Calculated properties

Q: What does SevenNet-l3i5 (machine-learned potential) give for neutral selenium on the tin site (Se_{Sn}) (site 3 of 4) in ordered SnS₁.₂₅Se₀.₇₅ [Pm] (24-atom supercell, referenced to the pure elements) (remark: doubtful: it includes the strain energy of another functional's geometry)?
A: The formation energy E_f is 2.2 eV.

Task: estimate the PW91 result for BaSrHfTiO6 [F-43m].
Answer: formation energy from the elements -3.4 eV/atom

Q: What does GGA-PBE give for a thin film exposing the (001) face of LiZn (thickness ~7 Å, Cd replacing the outermost Li atoms)?
A: The theoretical E_gap is 0.0 eV.

Q: What does vdW-DF-C09 give for a neutral oxygen-site vacancy (V_{O}) (site 5 of 6) in Ba₂SrTi₃O₉ [P4mm] (30-atom supercell, referenced to the pure elements) (remark: doubtful: it includes the strain energy of another functional's geometry)?
A: The formation energy E_f is 6.2 eV.

Q: What does GGA-PBEsol give for a substitutional rhenium impurity at the niobium site (Re_{Nb}) (site 2 of 2) in LaYNb₂O₈ [C2] (site fraction 1/4)?
A: The a-axis lattice constant is 7.035 Å, the unit cell dimension b is 11.15 Å, the c-axis length is 5.080 Å, the mean dopant–neighbour distance over the 4 closest atoms is 1.890 Å and the ΔV_atom/V_atom is -0.629 %.

Q: What does LAK give for a (110)-oriented surface of lithium hydride [Fm-3m] (film 9.9 angstroms in thickness)?
A: The conduction band minimum below the vacuum level is 0.9 eV.

Q: What does r²SCAN give for a substitutional zinc impurity at the aluminum site (Zn_{Al}) (next to 8 Al, 3 Mo and 1 Ti) in TiMoAl₆ [C2/m] (site fraction 1/18)?
A: The N(E) within ~0.4 eV of E_F is 0.268 states/eV per atom.

Task: estimate the PET-OMat-S (machine-learned potential) result for TaW₃ [Cmmm].
Answer: lowest ω_opt(Γ) (< 0 if imaginary) 92.27 cm-1

Task: estimate the GGA-PBE result for ordered LuTa₀.₅Nb₀.₅O₄ [P2].
Answer: average volume per atom 12 Å^3/atom

Task: estimate the LDA result for a (10-10)-oriented surface of Sc₂InAl₃N₆ [P31m] (film 14.8 angstroms in thickness).
Answer: conduction band minimum below the vacuum level 2.5 eV

Task: estimate the GGA-PBE result for a neutral aluminum-site vacancy (V_{Al}) in ordered Sc₀.₅Al₀.₅BN₂ [Pm] (32-atom supercell, referenced to the pure elements) (remark: doubtful: it includes the strain energy of another functional's geometry).
Answer: formation energy E_f 5.8 eV

Task: estimate the GGA-PBE result for a substitutional boron impurity at the silicon site (B_{Si}) in stishovite (silica) (site fraction 1/8).
Answer: a-axis lattice constant 4.291 Å, c-axis length 2.667 Å, mean dopant–neighbour distance over the 6 closest atoms 1.940 Å and ΔV_atom/V_atom 1.688 %

Q: What does LDA give for a neutral Mo-on-Se antisite in Mo2S3Se [P-6m2] (36-atom cell, from the pure elements) (remark: doubtful: it includes the strain energy of another functional's geometry)?
A: The formation energy E_f is 5.0 eV.

Q: What does GGA-PBEsol give for a substitutional arsenic impurity at the silicon site (As_{Si}) (next to 4 Si) in GeSi₂ [P3m1] (site fraction 1/16) (remark: doubtful: the moment doesn't fit the electron count, so bands are partly filled on this k-mesh)?
A: The total magnetization of the cell is 0.556 μB and the largest atomic spin magnetic moment is 0.027 μB.

Task: estimate the PBE+D3(BJ) result for the (100) surface of LiGaS2 [Pna21] (6.5 Å film).
Answer: VBM depth below vacuum 6.0 eV

Q: What does r²SCAN give for a substitutional iridium impurity at the ruthenium site (Ir_{Ru}) (next to 6 Ge, 6 Ru and 1 Si) in ordered RuGe₀.₇₅Si₀.₂₅ [R3] (site fraction 1/16)?
A: The a-axis lattice constant is 6.856 Å, the c-axis length is 8.293 Å, the mean dopant–neighbour distance over the 13 closest atoms is 2.783 Å and the ΔV_atom/V_atom is 0.385 %.